- β-Ga2O3 in No. 12, point defect C_i, total spin moment of 1 μB in the +3 charge state and 0 μB in the +2 charge state, with a metastable structure in the +2 charge state: r2SCAN meta-GGA (remark: one charge is never the lowest (negative U); from an extrapolated curve; such values missed their lab check) E_rel (q = +2, from the q = +3 geometry) 1.76 eV
- CaPtSi in Pnma, r2SCAN structure, axes b < a < c: r2SCAN meta-GGA ρλ along the a axis at constant λ 21.4 ×10⁻¹⁶ Ω m², (ρ₀λ)_b, constant mean free path 12.1 ×10⁻¹⁶ Ω m², ρ₀λ product along c (constant mean free path approximation) 16.8 ×10⁻¹⁶ Ω m², resistivity scaling figure of merit ρλ (constant-λ approximation, from orientation-averaged σ) 15.9 ×10⁻¹⁶ Ω m²